Crystal; Case; Functional; Remark; Result
amorphous InGaZnO4 with a low mass density of 5.53 g cm⁻³; "O atom (bonded to 2 Ga and 2 Zn; to 2 Ga and 1 Zn without the defect; 3.15 Å from the defect) at interstitial H (charge +1; as a hydroxyl; nearest metals Zn at 2.5 Å, Ga at 2.5 Å, Zn at 2.5 Å, Ga at 2.7 Å and Zn at 3.0 Å)"; HSE06 on r²SCAN geometries; "such values missed their lab check; a learned potential made the glass; the sign means little, as η is near 1"; C_Q (e²qQ/h) of ¹⁷O 4.25 MHz
a-SiO2 slab with 4.1 surface OH per nm²; reaction O-H* + AlCl3 → O-AlCl2* + HCl, 1.45 nm² cell, gas at 10 Pa; transition-state theory on rev-vdW-DF2//r²SCAN+rVV10; "this method missed its lab check on sticking probabilities; one patch of a glass that a learned potential made; the slab has a lower form"; "log10(k_rev/s⁻¹) at 250 °C 12.2; log10 γ (γ = reaction probability per collision) at 250 °C 0.0"